First-principles data

Br12 Ge1 Pb4 Sn1 (space group No. 12) by r2SCAN+rVV10+SOC (remark: doubtful: it includes the strain energy of another functional's geometry) => formation energy per atom -1.04 eV per atom
SrLaAg2Ge2 (space group P-3m1) by r²SCAN => formation energy per atom -0.61 eV per atom